According to transition-state theory on RPBE with PBEsol's prefactor, a single Cu adatom on the Al(111) surface whose outermost layer is one-quarter Mn (remark: not checked against measurements; the adatom is metastable, as it's lower once it enters or rearranges the surface; the adatom is partly embedded, or the surface buckles under it; the added element's arrangement is assumed) has a Γ_hop per path in the easiest direction at 25 °C of 630000 s⁻¹, a Γ_hop per path in the easiest direction at 100 °C of 1.6e+07 s⁻¹, a Γ_hop per path in the easiest direction at 250 °C of 6e+08 s⁻¹ and a Γ_hop per path in the easiest direction at 400 °C of 4.6e+09 s⁻¹.
According to transition-state theory on PBEsol with r²SCAN+rVV10's prefactor, an isolated W adatom on Cu(100) covered with 0.25 ML of C (remark: not checked against measurements; a lower site may have been missed; the adatom is metastable, as it's lower once it enters or rearranges the surface; functionals disagree on its spin; the added element's arrangement is assumed) has a Γ_hop per path in the easiest direction at 25 °C of 320 s⁻¹, a Γ_hop per path in the easiest direction at 100 °C of 32000 s⁻¹, a Γ_hop per path in the easiest direction at 250 °C of 5.9e+06 s⁻¹ and a Γ_hop per path in the easiest direction at 400 °C of 1.1e+08 s⁻¹.
According to transition-state theory on RPBE with r²SCAN+rVV10's prefactor, a single Au adatom on Ag(111) under 3% of biaxial compression (remark: not checked against measurements; only a scale, as the barrier is under 3 kT) has a Γ_hop per path in the easiest direction at 25 °C of 1.2e+11 s⁻¹, a Γ_hop per path in the easiest direction at 100 °C of 1.8e+11 s⁻¹, a Γ_hop per path in the easiest direction at 250 °C of 3.1e+11 s⁻¹ and a Γ_hop per path in the easiest direction at 400 °C of 4.1e+11 s⁻¹.
At the transition-state theory on r²SCAN+rVV10 level, a single Ti adatom on Pt(111) under 3% of biaxial compression (remark: not checked against measurements; the program warned about an electronic state; only a scale, as the barrier is under 3 kT) shows a Γ_hop per path in the easiest direction at 400 °C of 2.6e+11 s⁻¹.
According to transition-state theory on HSE06//r²SCAN+rVV10 with r²SCAN+rVV10's prefactor, a lone zinc adatom on the bare (1̄11) facet of monoclinic-phase HfO₂ (remark: the same calculation in r2SCAN+rVV10 missed its lab check on barriers; only a scale, as the barrier is under 3 kT) has a Γ_hop per path in the easiest direction at 250 °C of 3.2e+12 s⁻¹ and a Γ_hop per path in the easiest direction at 400 °C of 5.2e+12 s⁻¹.
At the transition-state theory on rev-vdW-DF2 with r²SCAN+rVV10's prefactor level, a single V adatom on monolayer WS₂ (remark: the same calculation in r2SCAN+rVV10 missed its lab check on barriers; a closer site of lower spin may have been missed) shows a Γ_hop per path in the easiest direction at 25 °C of 54 s⁻¹, a Γ_hop per path in the easiest direction at 100 °C of 9800 s⁻¹, a Γ_hop per path in the easiest direction at 250 °C of 3.8e+06 s⁻¹ and a Γ_hop per path in the easiest direction at 400 °C of 1e+08 s⁻¹.
According to transition-state theory on PBEsol, a single Re adatom on Rh(111) (remark: the same calculation in r2SCAN+rVV10 missed its lab check on barriers) has a Γ_hop per path in the easiest direction at 25 °C of 23000 s⁻¹, a Γ_hop per path in the easiest direction at 100 °C of 1e+06 s⁻¹, a Γ_hop per path in the easiest direction at 250 °C of 7.3e+07 s⁻¹ and a Γ_hop per path in the easiest direction at 400 °C of 7.8e+08 s⁻¹.
According to transition-state theory on rev-vdW-DF2 with r²SCAN+rVV10's prefactor, an isolated Ru adatom on monolayer WSe₂ under 3% biaxial tensile strain (remark: the same calculation in r2SCAN+rVV10 missed its lab check on barriers) has a Γ_hop per path in the easiest direction at 25 °C of 5.9e-06 s⁻¹, a Γ_hop per path in the easiest direction at 100 °C of 0.026 s⁻¹, a Γ_hop per path in the easiest direction at 250 °C of 360 s⁻¹ and a Γ_hop per path in the easiest direction at 400 °C of 71000 s⁻¹.
At the transition-state theory on PBEsol with r²SCAN+rVV10's prefactor level, a lone Cr adatom on Cl/Si(111) with every first-layer Si atom bearing one Cl (remark: the same calculation in r2SCAN+rVV10 missed its lab check on barriers; the adatom is metastable, as it's lower once it enters or rearranges the surface; only a scale, as the barrier is under 3 kT) shows a Γ_hop per path in the easiest direction at 400 °C of 2.3e+11 s⁻¹.
According to transition-state theory on r²SCAN+rVV10, a single W adatom on one pseudomorphic layer of Mo grown on Ta(110) (remark: not checked against measurements; the added element's arrangement is assumed) has a Γ_hop per path in the easiest direction at 25 °C of 0.093 s⁻¹, a Γ_hop per path in the easiest direction at 100 °C of 37 s⁻¹, a Γ_hop per path in the easiest direction at 250 °C of 34000 s⁻¹ and a Γ_hop per path in the easiest direction at 400 °C of 1.5e+06 s⁻¹.
According to transition-state theory on PBEsol with r²SCAN+rVV10's prefactor, an isolated Ag adatom on Ru(0001) under 3% biaxial tensile strain (remark: not checked against measurements) has a Γ_hop per path in the easiest direction at 25 °C of 4.4e+10 s⁻¹.